| formula | case | functional | remark | result |
|---|---|---|---|---|
| TiO$_{2}$ glass | reaction Ti-O + H2S → Ti-SH + H-O of one molecule with one Ti-O bond, at one 1.96 Å bond picked as typical, with the attacked Ti bonded to 6 O, and the leaving O to 3 Ti at angles of 99° and 102° to the bond | PBE0-D3(BJ) on r2SCAN+rVV10 geometries | a learned potential made the glass; the attacked bond doesn't fully break | calculated gap of the cell at Γ (at the transition state) 3.82 eV; calculated gap of the cell at Γ (in the product) 3.84 eV |
| a-C:H (36 at.% H, C$_{96}$H$_{54}$) | reaction C=C + HCl → C(Cl)-CH of one molecule with one C=C bond, at one 1.36 Å bond picked as typical, with the attacked C bonded to 3 C, and the double bond's other C to 3 C at angles of 117° and 117° to the bond | PBE0-D3(BJ) on r2SCAN+rVV10 geometries | the glass is a bond-switching model; the molecule is no longer intact at the start | calculated gap of the cell at Γ (with the molecule beside it, before it reacts) 2.29 eV |